| compound | symmetry | system | functional | remark | result |
|---|---|---|---|---|---|
| D024 Pd3Ti | - | - | EV93 | doubtful: the average over energy may be far from the value at the Fermi level itself, and can even change the other way | density of states within about 0.4 eV of the Fermi energy 0.504 states/eV per atom |
| CNTiW | P3, #143 | Nb-on-Ti substitution (site 3 of 3), 1 in 9 | DFT-HSE06 | - | density of states within about 0.4 eV of the Fermi energy 0.253 states/eV per atom |
| AlAu4MgSc2 | R-3m, #166 | Sn-on-Mg substitution, 1 in 4 | BEEF-vdW | - | density of states within about 0.4 eV of the Fermi energy 0.451 states/eV per atom |
| AlAu3Y2Zn4 | C222, #21 | Hg-on-Au substitution (8-fold site), 1 in 9 | HISS | - | density of states within about 0.4 eV of the Fermi energy 0.370 states/eV per atom |
| Ag9ZnAl2 | P4/mmm | - | rev-vdW-DF2 | - | density of states within about 0.4 eV of the Fermi energy 0.295 states/eV per atom |
| AgAl2Mn | P4/mmm, #123 | neutral Mn antisite on the Ag site, 32-atom cell | DFT-PBEsol | - | density of states within about 0.4 eV of the Fermi energy 0.499 states/eV per atom; spin polarization ratio near the Fermi energy -33.51 %; M_tot per cell 17.94 μ_B; largest local magnetic moment (spin contribution) 2.461 μ_B |
| Zr2Ir3In2 | R-3m | Pt substituting for Ir (11-fold site), 16.7% Pt | DFT-HSE06 | - | density of states within about 0.4 eV of the Fermi energy 0.232 states/eV per atom |
| Ti7TaC4 | R3m | Nb substituting for Ta, 1 in 4 | r²SCAN+rVV10 | - | density of states within about 0.4 eV of the Fermi energy 0.539 states/eV per atom |
| AlB2-type B2Mn | P6/mmm, #191 | Mg-on-Mn substitution, 1 in 8 | DFT-HSE06 | - | density of states within about 0.4 eV of the Fermi energy 0.128 states/eV per atom; spin polarization ratio near the Fermi energy -21.96 %; M_tot per cell 4.335 μ_B; largest local magnetic moment (spin contribution) 3.792 μ_B |
| S2Te2VW | P-6m2, #187 | In-on-vanadium substitution, 1 in 4 | rev-vdW-DF2 | - | density of states within about 0.4 eV of the Fermi energy 0.617 states/eV per atom; spin polarization ratio near the Fermi energy 13.58 %; M_tot per cell 3.177 μ_B; largest local magnetic moment (spin contribution) 1.060 μ_B |
| LaRhSr2 | Cm, #8 | neutral La interstitial, 36-atom cell | r²SCAN+SOC | - | density of states within about 0.4 eV of the Fermi energy 0.837 states/eV per atom |
| SrCa3Ag4 | Pmm2 | Pb substituting for Ag (next to 2 Ag, 6 Ca and 1 Sr), 1 in 16 | AM05 | - | density of states within about 0.4 eV of the Fermi energy 0.548 states/eV per atom |
| CoFe6Ge | R-3m, #166 | - | DFT (LDA) | - | density of states within about 0.4 eV of the Fermi energy 0.894 states/eV per atom; spin polarization ratio near the Fermi energy -25.66 %; largest local magnetic moment (spin contribution) 2.363 μ_B |
| CrGa4 | Im-3m, #229 | neutral missing Ga atom, 25-atom cell | SG4 | - | density of states within about 0.4 eV of the Fermi energy 0.481 states/eV per atom |
| HfSbY | P4/nmm, #129 | neutral missing Hf atom, 24-atom cell | DFT-r2SCAN | - | density of states within about 0.4 eV of the Fermi energy 0.705 states/eV per atom |
| AgIn2Sn2 | I4mm, #107 | - | DFT-PBEsol | - | density of states within about 0.4 eV of the Fermi energy 0.469 states/eV per atom |
| HgSbAs | P3m1 | Ga substituting for Sb, 1 in 9 | DFT-PBEsol | doubtful | density of states within about 0.4 eV of the Fermi energy 0.290 states/eV per atom |
| Li3LaNb4O12 | Im-3 | Zn substituting for Li, 1 in 6 | DFT-r2SCAN | - | density of states within about 0.4 eV of the Fermi energy 0.239 states/eV per atom |
| Ba2FeO9Sn2Sr | P3m1, #156 | - | DFT-HSE06 | - | density of states within about 0.4 eV of the Fermi energy 0.077 states/eV per atom; spin polarization ratio near the Fermi energy 99.34 %; largest local magnetic moment (spin contribution) 3.763 μ_B |
| PtY2Zn3 | Pmm2, #25 | neutral missing Zn atom (next to 3 Zn), 24-atom cell | DFT-HSE06 | - | density of states within about 0.4 eV of the Fermi energy 0.560 states/eV per atom |
| Mo2PtW | Amm2, #38 | Ta-on-Mo substitution (site 2 of 3), 1 in 16 | DFT-PBEsol | - | density of states within about 0.4 eV of the Fermi energy 0.833 states/eV per atom |
| Sr2Pt4Zn3Al | P-4m2 | - | DFT-r2SCAN | - | density of states within about 0.4 eV of the Fermi energy 0.329 states/eV per atom |
| ClPd16Te15 | P-6m2, #187 | - | MS0 | - | density of states within about 0.4 eV of the Fermi energy 0.511 states/eV per atom |
| Ga3NiRh2 | P4/mmm, #123 | Sn-on-Ga substitution (14-fold site), 1 in 12 | r²SCAN+rVV10 | - | density of states within about 0.4 eV of the Fermi energy 0.424 states/eV per atom |
| HfS2SnTe2 | P-3m1, #164 | Se-on-S substitution, 1 in 8 | r²SCAN+D3(BJ) | - | density of states within about 0.4 eV of the Fermi energy 0.177 states/eV per atom |
| ScPt12Sn3 | P4/mmm | neutral Sc-on-Sn antisite (site 1 of 2), 32-atom cell | DFT-r2SCAN | - | density of states within about 0.4 eV of the Fermi energy 0.472 states/eV per atom |
| AuCuMg4Rh2 | R-3m, #166 | - | DFT-r2SCAN | - | density of states within about 0.4 eV of the Fermi energy 0.359 states/eV per atom |
| C2Ni3Pd3 | C2, #5 | - | DFT-HSE06 | - | density of states within about 0.4 eV of the Fermi energy 0.332 states/eV per atom; enthalpy of mixing ΔH_mix from the R-3c end members Ni3C and Pd3C 39.59 meV per atom |
| CrRh | P4/mmm, #123 | - | DFT-PBEsol | - | density of states within about 0.4 eV of the Fermi energy 1.090 states/eV per atom |
| BaZrIr | P4/nmm | neutral Ir-on-Zr antisite, 24-atom cell | DFT-r2SCAN | - | density of states within about 0.4 eV of the Fermi energy 0.830 states/eV per atom |
| PSZr | C2/m, #12 | - | DFT-HSE06 | - | density of states within about 0.4 eV of the Fermi energy 0.118 states/eV per atom |
| C2CuSbSc4 | P-6m2, #187 | - | vdW-DF3-opt1 | - | density of states within about 0.4 eV of the Fermi energy 0.495 states/eV per atom |